r²SCAN run on As2BiLa6P2Sb (C2/m) finished: mean Bi–neighbor distance (6 nearest neighbors) = 3.204 Å, mean P–neighbor distance (6 nearest neighbors) = 3.109 Å